First-principles data

wurtzite GaN, P–Fe complex (P_N–Fe_Ga), charge -1, spin 2, about Cs symmetry, nucleus: Ga with 4 N at 1.90 to 1.96 Å, 3.27 Å from the atom with the most spin, mean of 2 alike | r2SCAN on HSE06 geometries | ⁶⁹Ga quadrupolar coupling constant C_Q -15.5 MHz | N↑ − N↓ in the atom's Voronoi cell 0.006 electrons